Relaxed structures from a DFT study of Zn on Al's site near the interface of amorphous Al2O3 on amorphous InGaZn4O7

They can include metastable forms and reference structures, such as a clean host or a free molecule. Learned potentials proposed many of the starting structures, and made any amorphous part.

A periodic cell (Al51Ga11In11O155Zn45, charge -1), relaxed in r2SCAN:
273
Lattice="11 0 0 0 11 0 0 0 25.5228" pbc="T T T"
Al 3.606 1.348 0.021
Zn 3.57 4.416 0.04
Zn 0.546 1.338 0.178
O 5.529 3.927 0.177
O 8.531 7.737 0.181
Al 10.674 4.587 0.363
Zn 2.255 6.971 0.355
Zn 5.062 8.642 0.369
Ga 6.63 0.497 0.528
Zn 10.493 7.873 0.481
In 7.53 5.808 0.648
O 6.997 9.731 0.6
O 3.18 8.845 0.772
Zn 8.611 2.309 1.428
O 2.986 5.612 1.447
O 5.992 7.199 1.435
O 3.953 1.859 1.694
O 10.418 1.557 1.83
O 6.867 1.367 2.138
O 7.754 3.988 2.072
O 0.862 7.585 2.135
In 7.732 8.444 2.125
O 10.84 4.473 2.158
In 5.692 3.195 2.269
Zn 4.45 6.522 2.393
Zn 1.354 5.697 2.588
O 8.695 6.609 2.592
Zn 2.352 8.889 2.599
Zn 10.709 10.882 2.761
Ga 3.051 0.95 3.042
O 9.532 9.361 2.958
O 1.668 10.673 3.047
Zn 0.328 2.768 3.168
O 4.862 4.876 3.329
Zn 10.467 7.674 3.547
In 8.946 4.816 3.643
O 3.785 7.915 3.629
O 6.947 9.583 3.662
O 2.159 2.425 3.807
O 4.393 10.985 3.835
Zn 6.302 0.623 3.862
O 5.482 2.517 4.386
Zn 5.263 8.947 4.444
O 1.953 5.457 4.46
Ga 8.649 10.018 4.601
O 10.203 3.359 4.718
In 3.429 3.835 4.674
O 10.286 0.169 4.78
Zn 5.741 5.744 4.836
O 0.916 8.377 4.875
O 9.954 6.296 5.062
Zn 2.599 7.304 5.081
Zn 1.04 10.33 5.145
O 7.565 5.007 5.281
O 7.673 0.442 5.358
O 6.353 7.375 5.576
Zn 4.288 0.505 5.716
In 0.383 4.817 5.762
O 8.921 8.641 5.799
Zn 9.444 1.576 5.91
Ga 8.131 6.859 5.918
O 4.649 4.658 6.105
O 2.43 0.215 6.186
In 6.455 3.233 6.181
O 5.087 9.755 6.207
In 10.749 7.95 6.62
O 1.845 3.567 6.661
O 3.269 7.723 6.841
Zn 6.659 10.798 6.916
O 5.399 1.456 7.037
Zn 1.534 1.638 7.027
O 8.212 2.469 7.142
Zn 5.354 8.152 7.251
O 0.588 6.158 7.44
Zn 2.799 9.586 7.429
O 0.778 9.463 7.53
O 10.718 1.48 7.593
O 8.751 6.894 7.74
Zn 4.696 5.119 7.986
O 6.265 4.039 8.211
Zn 2.356 6.788 8.234
O 6.777 9.621 8.44
Zn 9.722 2.871 8.54
Ga 1.998 3.824 8.524
O 5.611 6.76 8.543
Zn 4.253 1.173 8.581
Zn 0.061 10.847 8.649
Zn 7.011 2.348 8.787
O 2.576 2.103 8.885
Zn 7.317 5.626 8.855
O 3.862 10.287 8.918
Zn 10.263 5.723 8.954
O 3.13 5.118 9.129
In 8.367 8.508 9.168
O 8.809 4.474 9.341
O 0.413 3.998 9.411
O 9.529 10.147 9.701
O 5.708 1.392 9.93
O 2.383 7.715 9.866
O 8.578 2.045 10.065
Zn 5.715 10.228 10.083
O 10.44 7.15 10.255
O 1.182 10.972 10.263
O 7.545 7.075 10.432
Zn 5.537 7.276 10.403
In 2.86 9.603 10.691
Ga 8.576 0.382 10.829
In 2.16 1.696 10.988
Ga 8.438 3.678 11.107
Ga 1.085 7.263 11.058
Zn 3.478 5.112 11.233
O 4.785 8.841 11.249
O 6.615 3.91 11.334
Ga 5.424 2.477 11.383
Zn 0.42 4.391 11.374
Zn 10.797 9.99 11.418
O 7.194 10.365 11.355
O 3.719 3.186 11.483
O 3.511 0.308 11.804
O 9.619 4.936 11.841
Zn 8.991 6.954 11.755
O 4.956 6.139 11.947
O 1.707 5.762 12.033
O 1.207 8.815 12.039
O 9.794 0.436 12.188
O 0.735 2.661 12.164
O 9.422 8.665 12.647
Zn 6.489 5.306 12.773
O 8.458 2.635 12.868
Zn 4.764 7.846 12.992
Zn 7.762 9.595 13.032
O 5.646 1.626 13.116
Ga 10.193 1.992 13.15
Al 4.14 0.518 13.411
O 8.024 6.246 13.602
Zn 0.035 8.599 13.699
Zn 9.68 5.273 13.799
O 3.015 7.518 13.841
Al 2.003 6.057 14.014
Ga 7.123 2.417 14.111
Zn 4.324 3.251 14.062
O 6.377 8.344 14.096
Zn 1.585 2.668 14.157
O 2.729 4.407 14.194
O 0.212 6.676 14.194
O 3.204 1.645 14.274
O 6.205 4.074 14.318
O 4.251 9.97 14.331
O 0.221 1.223 14.417
O 10.513 3.702 14.398
O 7.232 10.667 14.602
O 1.275 9.623 14.84
Al 2.885 8.887 14.936
Al 7.601 7.327 14.973
Al 5.816 9.781 15.262
Al 0.391 10.988 15.576
O 7.815 1.905 15.758
O 1.789 5.966 15.932
O 9.093 7.805 15.851
O 9.729 10.403 15.949
Al 8.157 0.195 15.984
Al 5.906 4.788 16.041
O 4.34 5.675 15.971
Al 0.173 6.719 16.032
O 4.6 3.237 16.118
Al 10.763 3.754 16.123
Al 2.953 4.428 16.124
O 6.788 6.402 16.196
O 1.497 3.229 16.251
O 5.341 0.169 16.551
O 10.116 5.405 16.572
O 3.224 8.315 16.551
O 6.441 8.93 16.695
O 7.414 4.181 16.963
Al 9.764 8.964 16.998
O 0.888 0.536 17.093
Al 4.837 1.796 17.103
O 0.372 8.19 17.056
O 9.845 2.857 17.264
Al 3.559 6.478 17.392
Al 7.939 2.547 17.531
Al 1.621 1.991 17.558
Al 8.583 5.367 17.551
O 7.756 0.067 17.731
Al 6.437 7.469 17.78
Al 1.985 8.615 17.835
O 3.299 1.568 17.946
O 3.076 4.713 17.902
Al 6.105 10.271 17.987
O 6.149 2.385 18.19
O 5.068 6.518 18.412
O 7.804 6.615 18.536
O 2.476 7.151 18.614
O 9.501 9.47 18.682
O 2.466 10.008 18.698
O 1.082 2.953 18.931
O 8.703 1.979 19.128
Al 10.18 3.08 19.132
O 9.204 4.619 19.103
O 5.958 8.822 19.056
O 5.159 0.181 19.32
Al 8.942 0.206 19.276
Al 3.385 0.355 19.256
Al 2.515 4.191 19.467
Al 5.747 3.107 19.736
O 3.95 3.136 20.097
O 6.479 4.702 20.067
O 1.155 5.292 20.067
Al 5.205 5.936 20.078
O 0.743 8.3 20.066
Al 10.042 8.542 20.083
Al 8.194 5.654 20.154
O 10.539 0.404 20.266
Al 2.03 6.97 20.323
Zn 1.147 10.197 20.294
O 9.278 7.065 20.471
O 3.588 5.588 20.641
Al 5.029 8.657 20.561
O 7.758 10.813 20.582
O 2.539 0.54 20.787
Al 6.115 0.36 20.883
O 10.506 3.086 20.97
O 3.324 8.314 20.98
O 5.881 2.079 21.172
O 5.866 7.172 21.182
Al 0.591 4.382 21.433
Al 10.716 1.477 21.695
O 9.57 9.22 21.68
O 5.291 9.998 21.659
Al 4.201 2.628 21.846
O 8.406 5.56 22.032
O 2.212 3.774 22.058
O 1.829 6.633 22.145
Al 9.034 7.325 22.201
Al 8.432 10.507 22.245
Al 3.29 5.35 22.507
Al 2.323 0.329 22.553
O 9.222 1.162 22.578
O 0.942 10.13 22.607
Al 2.968 8.084 22.742
O 3.941 1.165 22.844
O 4.703 4.083 22.822
O 1.055 1.678 22.933
O 6.825 0.331 23.012
O 10.814 4.813 22.993
O 7.631 7.957 23.004
Al 5.971 7.237 23.073
O 4.21 6.842 23.17
Al 8.973 4.583 23.343
O 10.42 7.496 23.317
O 7.549 3.398 23.407
Al 5.051 10.573 23.389
Al 10.604 9.323 23.456
O 3.293 9.825 23.493
Al 7.869 1.675 23.57
Al 0.817 6.37 23.669
Al 1.633 3.287 23.783
O 8.947 9.96 23.934
Al 6.033 4.231 23.986
O 2.285 5.111 24.106
O 5.765 8.87 24.109
O 6.529 5.893 24.197
O 1.919 7.873 24.222
Al 7.681 8.891 24.564
O 3 2.762 24.793
Al 2.082 9.581 24.971
O 5.04 0.4 25.11
O 0.386 3.172 25.129
O 9.069 4.74 25.134
O 0.263 9.504 25.206
O 7.986 1.495 25.298
O 2.158 0.323 25.499
O 0.348 6.147 25.454

A periodic cell (Al51Ga11In11O155Zn45, charge -1), relaxed in r2SCAN:
273
Lattice="11 0 0 0 11 0 0 0 25.5228" pbc="T T T"
Zn 3.543 4.411 0.042
O 5.507 3.899 0.117
Zn 0.639 1.396 0.178
O 8.519 7.654 0.176
Al 10.61 4.595 0.373
Zn 2.211 6.966 0.398
Zn 5.078 8.661 0.401
Zn 10.476 7.857 0.464
Ga 6.654 0.445 0.577
In 7.433 5.743 0.574
O 7.042 9.678 0.606
O 3.191 8.826 0.788
Zn 8.633 2.304 1.417
O 5.998 7.157 1.429
O 4.02 1.795 1.54
O 2.975 5.6 1.454
O 10.451 1.567 1.811
O 7.74 4.003 2.039
O 0.88 7.573 2.118
In 7.75 8.389 2.132
O 6.917 1.351 2.16
In 5.679 3.149 2.223
O 10.815 4.472 2.162
Zn 4.442 6.503 2.392
Zn 1.343 5.676 2.601
Zn 2.36 8.878 2.619
O 8.784 6.647 2.684
Zn 10.712 10.884 2.72
Ga 3.1 0.949 2.906
O 9.543 9.372 2.927
O 1.686 10.685 2.982
Zn 0.35 2.756 3.164
O 4.883 4.851 3.299
Zn 10.46 7.661 3.53
In 8.956 4.8 3.634
O 3.798 7.899 3.63
O 6.958 9.562 3.646
O 2.211 2.424 3.705
O 4.393 10.984 3.794
Zn 6.306 0.607 3.867
O 5.477 2.503 4.364
Zn 5.287 8.923 4.436
O 1.961 5.439 4.461
In 3.451 3.812 4.644
Ga 8.665 10.011 4.578
O 10.219 3.341 4.708
O 10.3 0.169 4.758
Zn 5.759 5.723 4.811
O 0.933 8.385 4.844
O 9.975 6.274 5.114
Zn 2.608 7.285 5.081
Zn 1.07 10.347 5.061
O 7.685 0.427 5.348
O 7.574 4.984 5.264
O 6.364 7.354 5.567
Zn 4.267 0.489 5.677
In 0.392 4.798 5.773
O 8.939 8.631 5.776
Zn 9.45 1.564 5.904
Ga 8.149 6.847 5.907
O 4.653 4.651 6.083
O 2.416 0.194 6.178
In 6.453 3.218 6.169
O 5.09 9.749 6.185
In 10.772 7.942 6.595
O 1.847 3.541 6.658
O 3.271 7.717 6.837
Zn 6.651 10.8 6.903
O 5.38 1.447 7.007
Zn 1.535 1.615 7.045
O 8.208 2.452 7.14
Zn 5.352 8.148 7.238
O 0.604 6.15 7.449
Zn 2.786 9.578 7.427
O 10.712 1.465 7.597
O 0.783 9.41 7.587
O 8.739 6.891 7.739
Zn 4.697 5.123 7.965
O 6.268 4.043 8.194
Zn 2.357 6.793 8.242
O 6.773 9.633 8.436
Zn 9.722 2.864 8.544
Ga 1.999 3.821 8.52
O 5.605 6.763 8.54
Zn 4.255 1.171 8.566
Zn 0.054 10.829 8.649
Zn 7.015 2.36 8.79
Zn 7.318 5.632 8.842
O 2.578 2.1 8.886
Zn 10.266 5.725 8.946
O 3.859 10.287 8.91
O 3.138 5.113 9.121
In 8.364 8.511 9.15
O 8.81 4.476 9.339
O 0.419 3.993 9.418
O 9.518 10.149 9.71
O 5.702 1.409 9.923
O 2.413 7.702 9.886
O 8.576 2.054 10.075
Zn 5.716 10.237 10.081
O 10.444 7.146 10.254
O 1.178 10.979 10.263
O 7.54 7.085 10.425
Zn 5.53 7.285 10.401
In 2.859 9.612 10.687
Ga 8.572 0.389 10.837
In 2.153 1.708 10.988
Ga 8.435 3.692 11.11
Ga 1.089 7.268 11.055
Zn 3.475 5.129 11.224
O 6.612 3.924 11.338
O 4.785 8.855 11.251
Ga 5.418 2.491 11.381
Zn 0.42 4.408 11.38
Zn 10.796 9.998 11.417
O 7.18 10.393 11.37
O 3.713 3.202 11.492
Zn 8.987 6.963 11.743
O 3.505 0.322 11.804
O 9.616 4.948 11.847
O 4.948 6.157 11.955
O 1.203 8.819 12.033
O 1.708 5.779 12.052
O 9.796 0.445 12.195
O 0.73 2.674 12.171
O 9.41 8.67 12.644
Zn 6.484 5.323 12.777
O 8.451 2.65 12.883
Zn 4.748 7.868 12.996
Zn 7.75 9.603 13.035
O 5.639 1.644 13.12
Ga 10.184 2.005 13.151
Al 4.13 0.545 13.41
O 8.019 6.263 13.61
Zn 0.023 8.599 13.689
Zn 9.683 5.306 13.806
O 3.019 7.556 13.886
Al 2.01 6.094 14.035
Ga 7.111 2.435 14.122
Zn 4.313 3.277 14.064
O 6.365 8.36 14.1
Zn 1.57 2.702 14.159
O 2.717 4.439 14.222
O 0.22 6.693 14.232
O 3.19 1.678 14.265
O 6.188 4.092 14.326
O 4.239 10.004 14.338
O 0.196 1.266 14.445
O 10.516 3.739 14.407
O 7.23 10.674 14.612
O 1.246 9.646 14.807
Al 7.594 7.347 14.977
Al 2.863 8.942 14.964
Al 5.802 9.801 15.263
Al 0.379 -0.001 15.564
O 7.782 1.919 15.78
O 9.074 7.841 15.867
Al 8.138 0.213 16
O 4.337 5.711 15.98
O 1.824 6.033 15.975
O 9.721 10.443 15.973
O 4.59 3.261 16.142
Al 10.755 3.772 16.131
Al 2.957 4.447 16.135
Al 5.895 4.808 16.05
Al 0.195 6.753 16.075
O 6.8 6.41 16.205
O 1.49 3.245 16.264
O 5.342 0.196 16.554
O 10.125 5.432 16.597
O 3.179 8.46 16.616
O 6.389 8.93 16.699
O 7.399 4.19 16.968
Al 9.756 8.996 17.005
O 0.96 0.489 17.072
Al 4.84 1.815 17.126
O 0.368 8.241 17.087
O 9.836 2.86 17.261
Al 3.506 6.52 17.382
Al 1.623 1.979 17.548
Al 8.565 5.385 17.545
Al 7.917 2.564 17.553
O 7.739 0.053 17.744
Al 6.412 7.471 17.787
O 3.043 4.754 17.9
Al 1.958 8.725 17.939
O 3.299 1.573 17.966
Al 6.083 10.268 17.987
O 6.139 2.397 18.238
O 5.037 6.526 18.408
O 7.769 6.607 18.55
O 2.472 7.215 18.629
O 9.493 9.481 18.697
O 1.07 2.932 18.929
O 2.395 10.101 18.944
O 8.707 1.965 19.129
Al 10.171 3.078 19.124
O 9.179 4.61 19.095
O 5.949 8.822 19.068
O 5.154 0.165 19.321
Al 8.936 0.198 19.287
Al 3.399 0.458 19.36
Al 2.494 4.198 19.446
Al 5.694 3.092 19.8
O 1.129 5.286 20.049
O 3.91 3.167 20.059
O 6.452 4.685 20.099
Al 5.178 5.924 20.065
O 0.719 8.275 20.058
Al 10.022 8.521 20.074
Al 8.165 5.636 20.152
O 10.563 0.411 20.289
Al 2.021 6.956 20.325
O 9.244 7.057 20.466
Zn 1.12 10.162 20.465
O 3.556 5.592 20.629
Al 5.009 8.647 20.565
O 7.754 10.807 20.598
Al 6.099 0.326 20.886
O 2.844 0.85 21.007
O 10.476 3.087 20.965
O 3.308 8.306 20.994
O 5.726 2.002 21.211
O 5.851 7.16 21.17
Al 0.571 4.376 21.414
Al 10.685 1.492 21.71
O 9.588 9.218 21.678
O 5.264 9.987 21.68
Al 3.957 2.473 21.798
O 2.174 3.724 22.043
O 8.422 5.522 22.02
O 1.812 6.611 22.136
Al 9.037 7.281 22.2
Al 8.427 10.479 22.259
Al 3.281 5.297 22.491
O 0.975 10.12 22.537
O 9.205 1.136 22.59
Al 2.323 0.345 22.709
Al 2.975 8.033 22.748
O 4.614 3.985 22.786
O 6.826 0.277 23.035
O 1.005 1.67 22.964
O 10.817 4.772 22.993
O 7.635 7.92 22.992
Al 5.967 7.193 23.05
O 3.887 1.213 23.223
O 4.208 6.786 23.151
Al 8.955 4.534 23.332
O 10.433 7.474 23.293
O 7.526 3.35 23.372
Al 10.615 9.298 23.428
Al 5.093 10.47 23.446
O 3.308 9.765 23.493
Al 7.853 1.636 23.588
Al 0.823 6.348 23.671
Al 1.527 3.333 23.797
Al 5.975 4.164 23.9
O 8.958 9.914 23.936
O 2.252 5.102 24.083
O 6.504 5.822 24.119
O 5.778 8.795 24.12
O 1.934 7.831 24.23
Al 7.698 8.834 24.567
O 2.795 2.798 24.931
Al 2.107 9.53 24.987
O 0.245 3.175 25.103
O 9.023 4.742 25.112
O 5.08 0.237 25.17
O 0.282 9.461 25.164
O 2.172 0.301 25.348
Al 3.657 1.339 25.275
O 7.969 1.475 25.311
O 0.322 6.131 25.448

A periodic cell (Al51Ga11In11O155Zn45, charge +1), relaxed in r2SCAN:
273
Lattice="11 0 0 0 11 0 0 0 25.5228" pbc="T T T"
O 2.169 0.32 0.005
Zn 3.578 4.398 0.045
Al 3.613 1.348 0.05
Zn 0.55 1.334 0.197
O 5.529 3.914 0.181
O 8.555 7.754 0.191
Zn 2.288 6.947 0.34
Al 10.69 4.585 0.368
Zn 5.087 8.638 0.383
Ga 6.639 0.505 0.521
Zn 10.52 7.884 0.468
O 7 9.735 0.603
In 7.556 5.822 0.654
O 3.203 8.834 0.786
Zn 8.617 2.318 1.422
O 3.001 5.602 1.454
O 6.016 7.205 1.455
O 3.957 1.866 1.714
O 10.422 1.563 1.842
O 6.873 1.372 2.132
O 7.763 4 2.073
O 0.869 7.599 2.129
In 7.75 8.461 2.132
O 10.851 4.479 2.166
In 5.706 3.203 2.272
Zn 4.467 6.515 2.395
Zn 1.362 5.71 2.587
O 8.714 6.626 2.607
Zn 2.365 8.881 2.61
Zn 10.716 10.893 2.772
O 9.546 9.369 2.982
Ga 3.055 0.953 3.057
O 1.677 10.67 3.06
Zn 0.329 2.777 3.178
O 4.87 4.872 3.348
Zn 10.476 7.668 3.54
In 8.95 4.825 3.646
O 3.804 7.91 3.64
O 6.964 9.607 3.681
O 2.159 2.422 3.827
Zn 6.32 0.622 3.854
O 4.402 10.984 3.851
O 5.51 2.495 4.388
Zn 5.277 8.947 4.439
O 1.956 5.476 4.468
Ga 8.674 10.02 4.62
O 10.197 3.365 4.732
In 3.417 3.851 4.672
O 10.303 0.177 4.798
Zn 5.737 5.759 4.851
O 0.938 8.382 4.879
O 9.954 6.314 5.077
Zn 2.621 7.315 5.098
Zn 1.071 10.338 5.13
O 7.562 5.02 5.284
O 7.702 0.456 5.38
O 6.35 7.388 5.605
Zn 4.303 0.524 5.72
In 0.382 4.83 5.764
O 8.917 8.656 5.841
Zn 9.447 1.578 5.918
Ga 8.135 6.864 5.931
O 4.656 4.64 6.108
O 2.448 0.219 6.197
In 6.462 3.241 6.16
O 5.107 9.768 6.204
In 10.762 7.962 6.612
O 1.841 3.574 6.66
O 3.31 7.749 6.865
Zn 6.674 10.803 6.921
Zn 1.527 1.647 7.005
O 5.415 1.455 7.054
O 8.205 2.473 7.149
Zn 5.372 8.186 7.279
O 0.6 6.176 7.441
O 0.786 9.465 7.546
Zn 2.783 9.601 7.451
O 10.709 1.488 7.581
O 8.733 6.876 7.755
Zn 4.69 5.101 7.984
O 6.281 4.046 8.207
Zn 2.364 6.791 8.234
O 6.729 9.556 8.419
Ga 1.992 3.822 8.522
O 5.609 6.744 8.532
Zn 4.243 1.183 8.586
Zn 9.737 2.879 8.556
Zn 0.051 10.854 8.643
Zn 7.005 2.343 8.781
O 2.562 2.097 8.884
Zn 7.317 5.625 8.86
Zn 10.26 5.731 8.941
O 3.868 10.289 8.936
O 3.131 5.115 9.123
In 8.371 8.494 9.177
O 8.805 4.478 9.344
O 0.403 4.005 9.402
O 9.507 10.157 9.675
O 5.71 1.391 9.928
O 2.381 7.715 9.87
O 8.568 2.046 10.056
Zn 5.691 10.218 10.078
O 10.417 7.161 10.245
O 1.164 10.969 10.264
O 7.524 7.06 10.426
Zn 5.516 7.259 10.4
In 2.842 9.598 10.707
Ga 8.56 0.384 10.814
In 2.154 1.694 10.989
Ga 1.067 7.262 11.046
Ga 8.423 3.674 11.111
Zn 3.461 5.106 11.235
O 4.78 8.833 11.244
O 6.599 3.914 11.323
O 7.191 10.328 11.313
Ga 5.414 2.477 11.384
Zn 0.41 4.388 11.371
Zn 10.779 9.992 11.414
O 3.708 3.182 11.478
O 3.501 0.301 11.808
O 9.609 4.932 11.834
Zn 8.974 6.94 11.752
O 4.941 6.142 11.942
O 1.693 5.765 12.023
O 1.185 8.814 12.031
O 9.764 0.428 12.185
O 0.721 2.656 12.155
O 9.406 8.667 12.624
Zn 6.476 5.303 12.767
O 8.443 2.631 12.855
Zn 4.754 7.842 13.001
Zn 7.745 9.594 13.022
O 5.638 1.621 13.111
Ga 10.18 1.99 13.143
Al 4.131 0.516 13.416
O 8.015 6.244 13.59
Zn 0.014 8.588 13.689
Zn 9.663 5.258 13.794
O 3.007 7.519 13.849
Al 1.984 6.062 14.001
Ga 7.112 2.417 14.105
Zn 1.577 2.669 14.145
Zn 4.315 3.256 14.064
O 6.369 8.342 14.092
O 2.72 4.416 14.187
O 0.19 6.668 14.175
O 3.198 1.651 14.277
O 6.193 4.076 14.315
O 4.241 9.967 14.337
O 0.218 1.211 14.398
O 10.497 3.684 14.386
O 7.224 10.666 14.589
O 1.255 9.603 14.834
Al 2.871 8.887 14.946
Al 7.593 7.321 14.966
Al 5.812 9.78 15.261
Al 0.379 10.972 15.552
O 7.811 1.907 15.746
O 9.098 7.795 15.829
O 1.764 5.974 15.919
O 9.722 10.402 15.948
Al 8.15 0.198 15.973
Al 5.9 4.783 16.043
O 4.332 5.689 15.979
Al 0.136 6.718 16.014
O 4.59 3.253 16.122
Al 10.746 3.745 16.111
Al 2.928 4.45 16.11
O 1.486 3.234 16.24
O 6.781 6.399 16.194
O 5.337 0.166 16.549
O 10.095 5.39 16.553
O 3.191 8.342 16.581
O 6.455 8.932 16.693
O 7.409 4.172 16.965
Al 9.74 8.958 16.991
O 0.91 0.525 17.065
Al 4.836 1.798 17.088
O 0.342 8.175 17.062
O 9.853 2.831 17.261
Al 3.565 6.492 17.406
Al 1.62 1.999 17.54
Al 7.935 2.53 17.53
Al 8.576 5.358 17.549
O 7.754 0.087 17.724
Al 6.441 7.47 17.783
O 3.294 1.558 17.93
O 3.057 4.729 17.894
Al 1.927 8.595 17.86
Al 6.112 10.274 17.986
O 6.143 2.373 18.184
O 5.072 6.516 18.417
O 7.81 6.617 18.533
O 2.483 7.156 18.632
O 9.48 9.47 18.673
O 2.366 10.042 18.715
O 1.091 2.946 18.925
O 8.704 1.98 19.136
Al 10.181 3.077 19.13
O 9.212 4.615 19.095
O 5.954 8.823 19.052
Al 3.384 0.365 19.243
O 5.142 0.169 19.325
Al 8.942 0.208 19.275
Al 2.508 4.181 19.459
Al 5.757 3.107 19.726
O 0.737 8.305 20.028
O 3.948 3.136 20.083
O 6.486 4.701 20.064
O 1.162 5.288 20.072
Al 5.216 5.937 20.086
Al 10.021 8.543 20.068
Al 8.203 5.645 20.154
O 10.555 0.387 20.261
Al 2.052 6.947 20.336
Zn 1.174 10.149 20.371
O 9.29 7.055 20.469
O 3.595 5.594 20.647
Al 5.037 8.657 20.567
O 7.753 10.81 20.576
O 2.538 0.504 20.788
Al 6.112 0.364 20.892
O 10.519 3.082 20.964
O 3.316 8.331 20.979
O 5.88 2.087 21.164
O 5.87 7.176 21.188
Al 0.599 4.376 21.438
Al 10.713 1.474 21.683
O 9.571 9.217 21.671
O 5.288 9.998 21.665
Al 4.211 2.66 21.841
O 8.415 5.554 22.033
O 2.224 3.765 22.061
O 1.835 6.639 22.15
Al 9.037 7.315 22.201
Al 8.43 10.506 22.238
Al 3.303 5.355 22.519
O 0.953 10.097 22.518
Al 2.328 0.325 22.575
O 9.224 1.16 22.567
Al 2.972 8.09 22.749
O 3.938 1.172 22.795
O 4.718 4.098 22.823
O 1.059 1.652 22.93
O 6.826 0.336 23.004
O 10.826 4.806 22.997
O 7.64 7.953 23.012
Al 5.98 7.237 23.082
O 4.215 6.853 23.171
Al 8.98 4.58 23.348
O 10.43 7.494 23.31
O 7.556 3.399 23.413
Al 10.605 9.317 23.43
Al 5.068 10.565 23.396
O 3.28 9.848 23.503
Al 7.878 1.677 23.567
Al 0.822 6.366 23.672
Al 1.643 3.278 23.785
O 8.956 9.962 23.923
Al 6.044 4.233 23.999
O 2.298 5.107 24.111
O 5.768 8.876 24.111
O 6.534 5.898 24.214
O 1.933 7.876 24.23
Al 7.696 8.895 24.567
O 3.025 2.743 24.771
Al 2.107 9.574 25.007
O 5.045 0.417 25.097
O 0.409 3.167 25.137
O 9.085 4.741 25.139
O 0.282 9.524 25.163
O 8.002 1.491 25.294
O 0.362 6.148 25.456
